DFT-r2SCAN predicts that tetragonal indium monoxide (No. 139) has a first-order pressure coefficient of the electronic gap of 75.4 meV/GPa, a calculated slope of E_g versus the natural logarithm of volume of -7.26 eV, a calculated dE_g^dir/d ln V of -7.26 eV and a bulk modulus −V(∂P/∂V) of 96.4 GPa. r2SCAN+U gives trigonal As1 Ba1 Cr1 O6 (No. 149) a first-order pressure coefficient of the electronic gap of 8.5 meV/GPa, a calculated slope of E_g versus the natural logarithm of volume of -0.85 eV, a calculated dE_g^dir/d ln V of -1.00 eV, a volume dependence of the magnetic moment, ∂ln m/∂ln V of 0.56 and a bulk modulus −V(∂P/∂V) of 100 GPa. DFT-r2SCAN predicts that orthorhombic Ga1 In1 Mg1 S4 (No. 74) has a first-order pressure coefficient of the electronic gap of 68.2 meV/GPa, a calculated slope of E_g versus the natural logarithm of volume of -5.48 eV, a calculated dE_g^dir/d ln V of -5.47 eV and a bulk modulus −V(∂P/∂V) of 80.4 GPa. r2SCAN+U predicts that tetragonal Ba2 O6 W1 Zr1 (No. 139) has a first-order pressure coefficient of the electronic gap of -18.0 meV/GPa, a calculated slope of E_g versus the natural logarithm of volume of 3.10 eV, a calculated dE_g^dir/d ln V of 2.69 eV, a volume dependence of the magnetic moment, ∂ln m/∂ln V of 0.43 and a bulk modulus −V(∂P/∂V) of 172 GPa. r2SCAN+U gives Al3CrO6 (R3) a first-order pressure coefficient of the electronic gap of 11.8 meV/GPa, a calculated slope of E_g versus the natural logarithm of volume of -2.95 eV, a calculated dE_g^dir/d ln V of -3.03 eV, a volume dependence of the magnetic moment, ∂ln m/∂ln V of 0.14 and a bulk modulus −V(∂P/∂V) of 250 GPa. DFT-r2SCAN predicts that Ca4HoO(BO3)3 (Cm) (remark: 4f levels left out) has a first-order pressure coefficient of the electronic gap of 52.5 meV/GPa, a calculated slope of E_g versus the natural logarithm of volume of -5.83 eV, a calculated dE_g^dir/d ln V of -5.83 eV and a bulk modulus −V(∂P/∂V) of 111 GPa. DFT-r2SCAN predicts that monoclinic C6 Co1 N6 Na1 Rb2 (No. 14) has a first-order pressure coefficient of the electronic gap of 45.3 meV/GPa, a calculated slope of E_g versus the natural logarithm of volume of -0.95 eV, a calculated dE_g^dir/d ln V of -0.88 eV and a bulk modulus −V(∂P/∂V) of 20.9 GPa. r2SCAN+rVV10 predicts that orthorhombic Fe2 Rb3 S4 (No. 62) has a first-order pressure coefficient of the electronic gap of 10.9 meV/GPa, a calculated slope of E_g versus the natural logarithm of volume of -0.30 eV, a calculated dE_g^dir/d ln V of -0.43 eV, a volume dependence of the magnetic moment, ∂ln m/∂ln V of 0.14 and a bulk modulus −V(∂P/∂V) of 27.3 GPa. r2SCAN+U+rVV10 predicts that CoCl2·2H2O (C2/m) has a first-order pressure coefficient of the electronic gap of -8.0 meV/GPa, a calculated slope of E_g versus the natural logarithm of volume of 0.19 eV, a calculated dE_g^dir/d ln V of 0.00 eV, a volume dependence of the magnetic moment, ∂ln m/∂ln V of 0.01 and a bulk modulus −V(∂P/∂V) of 24.1 GPa. DFT-r2SCAN predicts that Na2ZrGe2O7 (P-1) has a first-order pressure coefficient of the electronic gap of 40.2 meV/GPa, a calculated slope of E_g versus the natural logarithm of volume of -3.17 eV, a calculated dE_g^dir/d ln V of -3.17 eV and a bulk modulus −V(∂P/∂V) of 78.9 GPa. r2SCAN+U gives monoclinic Co1 F4 Fe1 (No. 14) a first-order pressure coefficient of the electronic gap of -6.5 meV/GPa, a calculated slope of E_g versus the natural logarithm of volume of 0.73 eV, a calculated dE_g^dir/d ln V of 0.65 eV, a volume dependence of the magnetic moment, ∂ln m/∂ln V of 0.06 and a bulk modulus −V(∂P/∂V) of 112 GPa. DFT-r2SCAN gives SrCa2CuF8 (P-1) a first-order pressure coefficient of the electronic gap of -42.3 meV/GPa, a calculated slope of E_g versus the natural logarithm of volume of 2.54 eV, a calculated dE_g^dir/d ln V of 2.55 eV, a volume dependence of the magnetic moment, ∂ln m/∂ln V of 0.08 and a bulk modulus −V(∂P/∂V) of 60.0 GPa.